First-principles data

| crystal | symmetry | functional | result |
|---|---|---|---|
| I6 In2 K1 Tl3 | C2/m | r2SCAN+rVV10 shifted to the HSE06 gap | n(589 nm) at 48° from c 2.59; RI at 589 nm (along b) 2.59; 589 nm refractive index along an indicatrix axis inclined at 29° to a 2.60 |
| Sc7 Zr2 | Cmcm | DFT-r2SCAN | D(E_F) 1.05 per eV per atom |
| Re3 Tc1 | P63/mmc | DFT-r2SCAN | theoretical band-gap energy (incl. SOC) 0.00 eV |
| Co1 Si2 U1 | Cmcm | DFT-r2SCAN | 3p-projected electron count per Si site in the occupied bands 2.7; E_F-referenced center of mass of the occupied Si 3p partial DOS -3.57 eV |
| Cs2NaLuF6 | Fm-3m | DFT-r2SCAN | electric field gradient V_zz at Cs 0.00 ×10²¹ V/m²; electric field gradient V_zz at Na 0.00 ×10²¹ V/m²; electric field gradient V_zz at Lu 0.00 ×10²¹ V/m²; electric field gradient V_zz at F 1.92 ×10²¹ V/m²; F quadrupolar asymmetry parameter η_Q 0.00 |
| La2CuInSe5 | Pnma | DFT-r2SCAN | elastic constant C11 105 GPa; elastic constant C12 48.4 GPa; elastic constant C13 46.6 GPa; elastic constant C22 134 GPa; elastic constant C23 48.5 GPa; elastic constant C33 98.4 GPa |
| As8 Hf3 Sc5 | R-3m | DFT-r2SCAN | density of states at the Fermi level with spin-orbit coupling 0.32 per eV per atom |
| GaAlP2S8 | P222 | r2SCAN+rVV10 | 4s-projected electron count per Ga site in the occupied bands 0.9; occupied Ga 4s band center relative to the valence band maximum -7.36 eV; 4p-projected electron count per Ga site in the occupied bands 1.6; 3p-projected electron count per Al site in the occupied bands 1.6; 3p-projected electron count per P site in the occupied bands 2.8; 3p-projected electron count per S site in the occupied bands 4.5 |